{"formula": "GaRhSc2", "sg": "Fm-3m", "xc": "r²SCAN", "optical absorption per unit volume of a small spherical particle in water between 400 and 700 nm [μm²/μm³]": 16, "optical absorption per unit volume of a small spherical particle in water between 700 and 1350 nm [μm²/μm³]": 10}
{"formula": "CoTaTe3", "sg": "P2_1/m", "xc": "r²SCAN+rVV10", "Bader volume averaged over Co sites [Å³]": 13.4, "Bader volume averaged over Ta sites [Å³]": 15.0, "Bader volume averaged over Te sites [Å³]": 33.6}
{"formula": "I6In2LiSc", "sg": "R3", "xc": "r²SCAN+rVV10", "Vzz at the Li nucleus [×10²¹ V/m²]": 0.009, "EFG asymmetry parameter η at the Li site": 0.00, "magnitude of CQ(Li) [MHz]": 0.0085, "highest NQR transition frequency for Li [MHz]": 0.0043, "Vzz at the Sc nucleus [×10²¹ V/m²]": 0.25, "EFG asymmetry parameter η at the Sc site": 0.00}
{"formula": "GaPt", "sg": "Pnma", "xc": "r²SCAN", "ħω_p (intraband, unscreened) [eV]": 6.59, "lowest bare plasma energy over all polarisations [eV]": 4.25, "lowest plasmon frequency [eV]": 14.66, "LSPR quality factor −ε′/ε″ (λ = 633 nm)": 0.15, "solar absorptance of an opaque sample [%]": 39, "T_vis of a 10 nm film [%]": 29}